First-principles data

compound; space group; case; functional; remark; result
Al/Ru(0001) (single adatom, B step, triangular microfacet); -; -; GGA-PBEsol; -; energy at the lower step edge relative to the terrace -0.801 eV
an adlayer of NiCp on Ni/Si-terminated NiSi(010) (axes b < a < c); -; 1.73 nm² cell; r²SCAN+rVV10//rev-vdW-DF2; "not checked against measurements; the surface itself rearranges; a forced packing, past saturation"; adsorbate formation energy averaged over the layer, 4.0 nm⁻², with chemical potentials set by Ni(s), CH₄(g) and H₂(g) 5.55 eV
β-Ga₂O₃; C2/m, No. 12; zinc replacing gallium paired with aluminum replacing gallium, charge +1, spin 1, on the Ga site with 4 O at a mean 1.84 Å and the Ga site with 6 O at a mean 2.00 Å, about C1 symmetry, nucleus: O with 1 Ga at 1.92 Å, 1 Al at 1.97 Å and 1 Zn at 2.02 Å, with the most spin; DD-PBE0 on HSE06 geometries; -; "isotropic part of the ¹⁷O hyperfine tensor -33.7 MHz; anisotropic ¹⁷O hyperfine coupling constant b (A∥ = a + 2b) -57.2 MHz; CQ(¹⁷O) -10.3 MHz; Voronoi atomic spin population ρ 0.731 electrons"
Si(111) with CH₃ chemisorbed on all top-layer Si atoms, one per atom; -; "surface C atom (bonded to 3 H, and to F of the adsorbate; 2.5 Å above the adsorbate-free surface's top heavy atom) beside reacted ClF3 (split into ClF (with no bond to the surface), CH3F (with CH3 from the slab, with no bond to the surface) and F (on Si)), coverage 0.87 per nm²"; r²SCAN ΔSCF on r²SCAN+rVV10 geometries; other products may be lower; C 1s BE (vs. E_vac of the adsorbate-free surface, one-point calibration to experiment) 291.94 eV
a-In–Ga–Zn–O with cation ratio In:Ga:Zn = 5:1:3; -; "O atom (bonded to 2 In and 1 Zn; 3.09 Å from the defect) at an O vacancy holding one H (charge -1; as H on metal; the missing O was bonded to 1 In, 1 Ga and 1 Zn; nearest metals Zn at 1.5 Å, In at 2.1 Å, Ga at 2.5 Å, Zn at 3.3 Å and Zn at 3.4 Å)"; HSE06 on r²SCAN geometries; "such values missed their lab check; a learned potential made the glass; it may ionize in a larger cell; metals trap two of the electrons, and in HSE06 such forms are almost never as stable as charge +1"; C_Q (e²qQ/h) of ¹⁷O 4.40 MHz
h-BN; P6₃/mmc, No. 194; magnesium replacing boron paired with magnesium replacing boron, at the measured lattice, charge -1, spin 1/2, about C1 symmetry, nucleus: N with 2 B at 1.40 to 1.41 Å and 1 Mg at 1.97 Å, 2.66 Å from the atom with the most spin; r²SCAN on HSE06 geometries; this charge is never the stable one; "CQ(¹⁴N) -2.33 MHz; Voronoi atomic spin population ρ 0.084 electrons"
zincite (ZnO); -; palladium replacing zinc, charge 0, spin 1, about Cs symmetry, nucleus: Zn with 4 O at 1.96 to 1.98 Å, 3.16 Å from the atom with the most spin, mean of 2 alike; PBEsol on HSE06 geometries; -; "⁶⁷Zn quadrupolar coupling constant CQ -4.02 MHz; Voronoi atomic spin population ρ 0.012 electrons"
inverse spinel Zn₂SnO₄; P4₁22, No. 91; tungsten replacing zinc, on the 4a site with 6 O neighbours at a mean 2.13 Å, in the growth that favours it most, with chemical potentials relative to the elements of -1.16 eV for W and -0.48 eV for Zn; r²SCAN with HSE06 band edges; "a lower state may be missing; not checked against measurements"; charge-state +2 formation energy (EF at the VB maximum) -3.52 eV
clean (1̄11) face of ZrO₂ in the monoclinic phase; -; "surface Zr atom (bonded to 5 O, and to I of the adsorbate; 0.8 Å below the adsorbate-free surface's top heavy atom) beside reacted TiI4 (split into I3Ti (on O and Zr) and I (on Zr)), coverage 0.75 per nm²"; HSE06 ΔSCF on r²SCAN+rVV10 geometries; "its lab check passed, but had no case like this; its calibration, in a metal, may not carry over; other products may be lower; less sure for a transition metal in a compound"; Zr 3d5/2 BE (vs. E_vac of the adsorbate-free surface, one-point calibration to experiment) 186.62 eV
C_Si near the 4H-SiC(11̄00)/SiO₂ interface; -; 0.3 Å into the amorphous SiO2 from interface 1, at a site bonded to 1 C + 3 O, Fermi level at the VBM of 4H-SiC, against graphite and Si; HSE; "one site in one model; includes a wider rearrangement of the stack; involves a charge that breaks a bond of the interface's own; not checked against measurements"; formation energy of the defect with charge q = -2 10.87 eV
an O vacancy near the interface of amorphous Hf0.5Zr0.5O2 on amorphous SiO2; -; 0.3 Å into the amorphous Hf0.5Zr0.5O2 from interface 1, total charge +2, reaction: H in the O vacancy + H on a nearby anion → the vacancy + H2; HISS; "one path at one site in one model; may include a change elsewhere in the stack; not checked against measurements"; "activation energy of the forward reaction 2.20 eV; back-reaction barrier, Eb,rev 1.73 eV; reaction energy 0.46 eV"
gaseous BMe3(SMe2); -; name: (dimethyl sulfide)trimethylboron; binary-encounter-Bethe (BEB) theory on Hartree-Fock orbitals with an ωB97M-V threshold; not checked against measurements; "kiz (Maxwellian, Te = 2 eV) 4.3e-16 m³/s; kiz (Maxwellian, Te = 3 eV) 3.7e-15 m³/s; kiz (Maxwellian, Te = 5 eV) 2.5e-14 m³/s; kiz (Maxwellian, Te = 10 eV) 1.4e-13 m³/s"
the reaction Sc(Me-amd)Cp2(g) + 4 SiH2I2(g) → ScSi(s) + 3 SiI2(g) + 6 C2H2(g) + 2 HCN(g) + 13/2 H2(g) + 2 I(g); -; Me-amd: N,N'-dimethylacetamidinate; optB88-vdW//rev-vdW-DF2; this method missed its lab check, putting depositions too far uphill; "ZPE-uncorrected reaction energy (electronic energies only) 26.03 eV; thermodynamic driving force as ΔG of reaction at 200 °C, each gas at 1 bar 14.75 eV; thermodynamic driving force as ΔG of reaction at 300 °C, each gas at 1 bar 12.70 eV; thermodynamic driving force as ΔG of reaction at 400 °C, each gas at 1 bar 10.64 eV"
gaseous RhMeF2; -; name: difluoro(methyl)rhodium; binary-encounter-Bethe (BEB) theory on G0W0 levels//ωB97X-D3(BJ); not checked against measurements; "total electron-impact ionization cross section at 12 eV 0.176 Å²; total electron-impact ionization cross section at 15 eV 0.939 Å²; total electron-impact ionization cross section at 20 eV 3.16 Å²; total electron-impact ionization cross section at 30 eV 6.54 Å²; total electron-impact ionization cross section at 50 eV 9.66 Å²; total electron-impact ionization cross section at 70 eV 10.7 Å²"
Cl-covered GaN(0001) having three Cl atoms for each four uppermost Ga; -; etch step *GaCl + *N + HF(g) + HF(g) → *GaCl-F + *N-H + HF(g), where F is shared with Ga and Ga (HF splitting its H-F bond over GaCl and N, with a second HF as the proton's relay), at a site where one N atom starts bonded to Ga at 1.93, Ga at 1.94, Ga at 1.95, Ga at 1.98 Å, 1.05 nm² cell; r²SCAN+rVV10; "not checked against measurements; other bonds change too; the polar slab has an unscreened field; the product isn't quite the equation's"; "ΔEr from isolated reactants to desorbed products 0.50 eV; energy of the adsorbed products relative to the separated reactants, before desorption 0.30 eV"
In_Hf near the a-HfO₂/a-In₃GaZn₂O₈ interface; -; 1.2 Å into the amorphous HfO2 from interface 2, at a site bonded to 6 O; HSE; one site in one model; "total spin magnetization in charge state +1 0.00 μB; nearest-neighbour distance of the In atom (In–O), q = +1 2.076 Å; IAO partial charge on In (charge state +1) 1.14 e"